Calculated properties

monoclinic La4SeS3O4 in Cm, #8 by AM05 (remark: doubtful: it includes the strain energy of another functional's geometry) => enthalpy of mixing ΔH_mix from the Cmce end members LaSO and LaSeO 3.517 meV atom⁻¹
orthorhombic La2SeSO2 in Cmc2_1, #36 by DFT (PBEsol) => enthalpy of mixing ΔH_mix from the Cmce end members LaSO and LaSeO 3.501 meV atom⁻¹